First-principles data

With PET-OMAD-S (machine-learned potential), we obtain for a neutral vacancy on the C sublattice (next to 6 Ti) in HfTi3C2N2 (No. 25) (32-atom cell, from the pure elements) a formation energy E_f of 1.61 eV. With MACE-MPA-0 (machine-learned potential), we obtain for a neutral vacancy on the Sc sublattice (site 1 of 2) in Sc2PbSnO6 (No. 146) (30-atom cell, from the pure elements) a formation energy E_f of 9.15 eV.